thallium silver copper bromide TlAgCu2Br4 [I222] | r²SCAN shifted to the HSE06 gap with spin–orbit coupling | na(589 nm) 2.24 | refractive index along the b axis at 589 nm 2.21 | refractive index along the c axis at 589 nm 2.19
KC2N2I [C2/m] | r²SCAN+rVV10 shifted to the HSE06 gap | refractive index along the b axis at 589 nm 1.54 | index of refraction at 28° to the a-axis for a wavelength of 589 nm 1.54 | n at 589 nm along the indicatrix axis 23° from the crystallographic c axis 2.14
barium promethium palladium oxide BaPm2PdO5 [P4/mbm] | r²SCAN shifted to the HSE06 gap | real part of the refractive index at 589 nm with the electric field perpendicular to c 2.19 | refractive index along the c axis at 589 nm 2.26
HgGeS [P3m1] | r²SCAN+rVV10 shifted to the HSE06 gap | real part of the refractive index at 589 nm with the electric field perpendicular to c 3.76 | refractive index along the c axis at 589 nm 4.18
cesium cobalt fluoride Cs2Co3F8 [C2/m] | r²SCAN+U shifted to the HSE06 gap | refractive index at 589 nm nearly parallel to a* 1.50 | n at 589 nm along the indicatrix axis 7° from the crystallographic c axis 1.50 | refractive index along the b axis at 589 nm 1.51
lithium gallium tantalum oxide Li4GaTaO6 [C2] | r²SCAN shifted to the HSE06 gap | refractive index at 589 nm normal to the ab plane 1.88 | refractive index along the b axis at 589 nm 1.95 | na(589 nm) 1.96
C10H24N2O2 [P21] | r²SCAN+rVV10 shifted to the HSE06 gap | index of refraction at 7° to the a-axis for a wavelength of 589 nm 1.58 | refractive index (589 nm, nearly ⊥ ab plane) 1.60 | refractive index along the b axis at 589 nm 1.61
magnesium iron oxide MgFe2O5 [Cmcm] | r²SCAN+U shifted to the HSE06 gap | na(589 nm) 2.36 | refractive index along the b axis at 589 nm 2.56 | refractive index along the c axis at 589 nm 2.29
gallium telluride GaTe [R3m] | r²SCAN+rVV10 shifted to the HSE06 gap | real part of the refractive index at 589 nm with the electric field perpendicular to c 3.41 | refractive index along the c axis at 589 nm 3.27
C6H12N2O5 [C2/c] | r²SCAN+rVV10 shifted to the HSE06 gap | n at 589 nm along the indicatrix axis 23° from the crystallographic c axis 1.56 | refractive index along the b axis at 589 nm 1.57 | index of refraction at 33° to the a-axis for a wavelength of 589 nm 1.64
silver hafnium fluoride Ag2HfF6 [P21/c] | r²SCAN shifted to the HSE06 gap | refractive index along the b axis at 589 nm 1.54 | refractive index along the c axis at 589 nm 1.54 | refractive index along a* (λ = 589 nm) 1.55
SbNS [P21/c] | r²SCAN+rVV10 shifted to the HSE06 gap | refractive index at 589 nm nearly parallel to a* 2.19 | refractive index along the b axis at 589 nm 2.77 | n at 589 nm along the indicatrix axis 9° from the crystallographic c axis 2.78
rubidium chromium uranium oxide RbCrUO6 [P21/c] | r²SCAN+U shifted to the HSE06 gap | n at 589 nm along the indicatrix axis 7° from the crystallographic c axis 1.95 | refractive index along the b axis at 589 nm 1.99 | refractive index at 589 nm nearly parallel to a* 2.05
wurtzite-stannite Cu2CdSiSe4 | r²SCAN shifted to the HSE06 gap | na(589 nm) 2.86 | refractive index along the b axis at 589 nm 2.97 | refractive index along the c axis at 589 nm 3.00
CaCF [C2/m] | r²SCAN shifted to the HSE06 gap | refractive index (589 nm, nearly ⊥ ab plane) 1.68 | index of refraction at 5° to the a-axis for a wavelength of 589 nm 1.75 | refractive index along the b axis at 589 nm 1.96
RbUTiO5 [C2/c] | r²SCAN+U shifted to the HSE06 gap | index of refraction at 8° to the a-axis for a wavelength of 589 nm 1.92 | refractive index along the b axis at 589 nm 1.98 | refractive index (589 nm, nearly ⊥ ab plane) 1.98
cesium iron indium hydride CsFeInH6 [P312] | r²SCAN shifted to the HSE06 gap | real part of the refractive index at 589 nm with the electric field perpendicular to c 2.15 | refractive index along the c axis at 589 nm 1.92
wolframite-type NiMoO4 [P2/c] | r²SCAN+U shifted to the HSE06 gap | refractive index along the b axis at 589 nm 2.47 | n at 589 nm along the indicatrix axis 27° from the crystallographic c axis 2.66 | index of refraction at 28° to the a-axis for a wavelength of 589 nm 2.69
C18H14FNO2 [P-1] | r²SCAN+rVV10 shifted to the HSE06 gap | index of refraction at 38° to the a-axis for a wavelength of 589 nm 1.59 | n at 589 nm along the indicatrix axis 15° from the crystallographic c axis 1.89 | n (λ = 589 nm, E at 44° to b) 2.19
C12H8Cl2N4Ni [P21/c] | r²SCAN+rVV10 shifted to the HSE06 gap | index of refraction at 14° to the a-axis for a wavelength of 589 nm 1.61 | refractive index along the b axis at 589 nm 1.93 | n at 589 nm along the indicatrix axis 15° from the crystallographic c axis 1.99
TlIn2AlF6 [P-1] | r²SCAN shifted to the HSE06 gap | n at 589 nm along the indicatrix axis 46° from the crystallographic c axis 1.97 | n (λ = 589 nm, E at 49° to b) 2.10 | index of refraction at 25° to the a-axis for a wavelength of 589 nm 2.43
zinc indium selenide Zn3In2Se6 [R3] | r²SCAN+rVV10 shifted to the HSE06 gap | real part of the refractive index at 589 nm with the electric field perpendicular to c 2.87 | refractive index along the c axis at 589 nm 2.81
indium zirconium fluoride InZrF5 [C2/c] | r²SCAN shifted to the HSE06 gap | refractive index along the b axis at 589 nm 1.68 | n at 589 nm along the indicatrix axis 3° from the crystallographic c axis 1.69 | refractive index at 589 nm nearly parallel to a* 1.71
C3H6BiI2NS2 [C2/c] | r²SCAN shifted to the HSE06 gap with spin–orbit coupling | refractive index along the b axis at 589 nm 2.47 | index of refraction at 33° to the a-axis for a wavelength of 589 nm 2.48 | n at 589 nm along the indicatrix axis 30° from the crystallographic c axis 2.74
lithium nickel manganese oxide Li5NiMn2O8 [C2/m] | r²SCAN+U shifted to the HSE06 gap | n at 589 nm along the indicatrix axis 48° from the crystallographic c axis 2.23 | index of refraction at 14° to the a-axis for a wavelength of 589 nm 2.44 | refractive index along the b axis at 589 nm 2.47
Pu(SO4)(TeO3) [P21/c] | r²SCAN+rVV10 shifted to the HSE06 gap | refractive index at 589 nm nearly parallel to a* 1.96 | refractive index along the b axis at 589 nm 2.02 | n at 589 nm along the indicatrix axis 7° from the crystallographic c axis 2.13
C16H18Cl2N2Pd [P-1] | r²SCAN+rVV10 shifted to the HSE06 gap | index of refraction at 44° to the a-axis for a wavelength of 589 nm 1.68 | n at 589 nm along the indicatrix axis 31° from the crystallographic c axis 1.97 | n(589 nm, E nearly ⊥ ac) 2.04
CuSeO4 [P-1] | r²SCAN shifted to the HSE06 gap | n at 589 nm along the indicatrix axis 29° from the crystallographic c axis 1.77 | index of refraction at 44° to the a-axis for a wavelength of 589 nm 1.78 | n (λ = 589 nm, E at 39° to b) 1.92
CsDyS2 [P63/mmc] | r²SCAN+rVV10 shifted to the HSE06 gap | real part of the refractive index at 589 nm with the electric field perpendicular to c 2.30 | refractive index along the c axis at 589 nm 2.23
NaZn2(HPO4)(PO4) [P-1] | r²SCAN shifted to the HSE06 gap | n at 589 nm along the indicatrix axis 19° from the crystallographic c axis 1.55 | index of refraction at 35° to the a-axis for a wavelength of 589 nm 1.56 | index of refraction at 55° to the a-axis for a wavelength of 589 nm 1.58
lead magnesium tin chloride PbMgSn2Cl8 [P2/m] | r²SCAN shifted to the HSE06 gap with spin–orbit coupling | n at 589 nm along the indicatrix axis 22° from the crystallographic c axis 2.13 | index of refraction at 22° to the a-axis for a wavelength of 589 nm 2.14 | refractive index along the b axis at 589 nm 2.17
copper molybdenum selenide Cu2MoSe4 [P-42m] | r²SCAN+rVV10 shifted to the HSE06 gap | real part of the refractive index at 589 nm with the electric field perpendicular to c 3.78 | refractive index along the c axis at 589 nm 3.37